Calculated properties

Q: What does HSE06 hybrid DFT give for rhombohedral HgZn5S4Te2 [R3] (remark: without LO-TO splitting)?
A: The ω_max(Γ) is 308 1/cm.

Q: What does HSE06 hybrid DFT give for cubic MnGe [P213] (remark: doubtful; without LO-TO splitting)?
A: The ω_max(Γ) is 212 1/cm.

Q: What does r2SCAN meta-GGA give for tetragonal BaPtAl3 [I4mm] (remark: without LO-TO splitting)?
A: The ω_max(Γ) is 274 1/cm.

Task: estimate the r2SCAN meta-GGA result for rhombohedral MnZnSe2 [R-3m] (remark: not the ground state; without LO-TO splitting).
Answer: ω_max(Γ) 203 1/cm